Computed values

Calculations on LiNbF6 in C2/m, monoclinic with r²SCAN yield a density of 3.16 g/cm3, an energy above the convex hull of competing phases of -82 meV atom⁻¹ and a cohesive energy per atom of 5.04 eV atom⁻¹.
In experiments on VAs (Pnma), the density is 6.28 g/cm³. Calculations on VAs in P63/mmc, hexagonal with PBEsol yield a density of 7.16 g/cm3 and a DOS at E_F of 0.67 per eV per atom.
With r2SCAN+U, we obtain for Cu3CoO6 in R3, rhombohedral a density of 6.25 g/cm3 and an energy above the convex hull of competing phases of 51 meV atom⁻¹.
Calculations on Cs3LiSn4 in P-4m2 with r²SCAN yield a density of 3.99 g/cm3, an energy above the convex hull of competing phases of 58 meV atom⁻¹ and a cohesive energy per atom of 2.44 eV atom⁻¹.
Calculations on CuMo2O7 in C2/c, monoclinic with r²SCAN yield a density of 5.24 g/cm3, an energy above the convex hull of competing phases of 10 meV atom⁻¹ and a cohesive energy per atom of 5.31 eV atom⁻¹.
Experimentally, SnF4 (I4/mmm) has a cohesive energy of 3.69 eV per atom (heats of formation). Experimentally, SnF4 (tetragonal, I4/mmm) has a density of 4.78 g/cm³ (298 K). With r2SCAN+rVV10, we obtain for SnF4 in I41/amd, tetragonal a density of 5.59 g/cm3, an energy above the convex hull of competing phases of -561 meV atom⁻¹ and a cohesive energy per atom of 4.08 eV atom⁻¹.
In experiments on MnNbO4 (rutile, P42/mnm), the density is 5.02 g/cm³ (293 K, pycnometry). Calculations on MnNbO4 in I41md, tetragonal with PBE+U yield a density of 5.04 g/cm3.
Calculations on TlHg2GaTe4 in I-42m, tetragonal with r2SCAN+rVV10 yield a density of 7.66 g/cm3, an energy above the convex hull of competing phases of 93 meV atom⁻¹, a cohesive energy per atom of 2.32 eV atom⁻¹ and a DOS at E_F of 0.07 per eV per atom.
With r²SCAN, we obtain for Ru2Ir2Zn in P-3m1 a density of 15.70 g/cm3, a cohesive energy per atom of 5.76 eV atom⁻¹ and a DOS at E_F of 0.56 per eV per atom.
With r²SCAN, we obtain for LiUO3 in R3c, rhombohedral a density of 7.62 g/cm3, an energy above the convex hull of competing phases of -33 meV atom⁻¹ and a cohesive energy per atom of 6.30 eV atom⁻¹.
With r2SCAN+rVV10, we obtain for AuInTe2 in P-42m, tetragonal a density of 7.10 g/cm3 and a cohesive energy per atom of 3.12 eV atom⁻¹.
Calculations on Nd3MnAlS7 in P63, hexagonal with r²SCAN yield a density of 4.60 g/cm3 and an energy above the convex hull of competing phases of -12 meV atom⁻¹.
With r2SCAN+U, we obtain for Cs3NiO2(O2)2 in P-1, triclinic a density of 4.00 g/cm3 and an energy above the convex hull of competing phases of 10 meV atom⁻¹.
With r2SCAN+U, we obtain for Cs2MnF5 in P4/mmm, tetragonal a density of 3.97 g/cm3 and an energy above the convex hull of competing phases of -35 meV atom⁻¹.
With PBE, we obtain for GdAu6Si2 in I4/mmm, tetragonal a density of 13.85 g/cm3, an energy above the convex hull of competing phases of 4 meV atom⁻¹, a cohesive energy per atom of 3.82 eV atom⁻¹ and a DOS at E_F of 0.32 per eV per atom.
With vdW-DF2, we obtain for (Br2)(NH3)2 in R-3m a density of 2.34 g/cm3.